{"compound": "ordered Sr0.5Ca0.5Te", "space_group": "No. 123", "method": "PBE", "remark": "doubtful: it includes the strain energy of another functional's geometry", "enthalpy of mixing ΔH_mix from the Fm-3m end members SrTe and CaTe [meV per atom]": 20.09}